{"formula": "short-circuited TaN(111)/Hf0.5Zr0.5O2(001)/TaN(111) capacitor with Ta-terminated electrodes and monoclinic P21/c Hf0.5Zr0.5O2", "case": "8 cation planes thick, ordered alloy, clamped to the polar phase's lattice, twofold axis a along the polar phase's long axis, rock-salt TaN strained to fit the film, abrupt single-domain model", "xc": "r2SCAN+rVV10", "remark": "not checked against measurements", "Pz(mid-film structure) − Pz(cubic fluorite) at zero field [μC/cm²]": 0.0, "electric displacement at the centre of the film [μC/cm²]": 0.0, "εzz at the film center (relative to bulk at the same in-plane lattice) [%]": 0.1}
{"formula": "shorted capacitor of wurtzite Al0.67Sc0.33N (0001) on Pt(111) and under Ti(0001)", "case": "8 cation planes thick, ordered alloy with zigzag chains of the rarer cation, fcc Pt and hcp Ti strained to fit the film, single domain, polarized toward the top interface", "xc": "r2SCAN+rVV10", "remark": "not checked against measurements; an electrode reconstructed; an interface reacted", "zero-field Pz of the mid-film structure (layered hexagonal reference) [μC/cm²]": 100.2, "electric displacement at the centre of the film [μC/cm²]": 98.4, "εzz at the film center (relative to bulk at the same in-plane lattice) [%]": -0.8}